Calculated properties

- Ba4Mo2TcO12 (P63mc): r2SCAN+U calculated band gap 1.0 eV
- Sn2VO3(BO3) (P21): r2SCAN+rVV10 calculated band gap 1.0 eV
- ZrSnS4 (P3m1): r2SCAN+rVV10 calculated band gap 1.3 eV
- cinnabar-type HgSe (P3221): DFT-HSE06 calculated band gap 1.4 eV [experiment: HgSe (F-43m): band gap 0.0 eV (zero-gap material)]
- TiTa2Co9 (P63/mmc), no spin: DFT-r2SCAN calculated band gap 0.0 eV
- Fe2MoO6 (I41md): r2SCAN+U calculated band gap 1.5 eV
- AlSi3N5 (Cmc21): DFT-r2SCAN calculated band gap 3.0 eV
- Ti2SnS6 (P-31m): DFT-HSE06 calculated band gap 0.7 eV
- Tb2Mn2O5 (Cm): DFT-HSE06 (remark: 4f levels left out) calculated band gap 2.9 eV
- Na2HfS3 (Fddd): r2SCANh calculated band gap 3.0 eV
- Bi4TeS5 (P-3m1): r2SCAN+rVV10 calculated band gap 0.9 eV
- ZrTi2Co (P4/mmm): DFT-r2SCAN calculated band gap 0.0 eV